Calculated properties

cubic Mo [No. 229], in shear on (001) along [100], other stresses relaxed by RPBE => shear component of the Cauchy stress at an imposed shear strain of 1.4% 1.34 GPa, shear component of the Cauchy stress at an imposed shear strain of 3.5% 3.39 GPa, shear component of the Cauchy stress at an imposed shear strain of 7% 6.83 GPa, shear component of the Cauchy stress at an imposed shear strain of 10.5% 10.2 GPa, shear component of the Cauchy stress at an imposed shear strain of 14% 13.6 GPa, shear component of the Cauchy stress at an imposed shear strain of 17.5% 16.5 GPa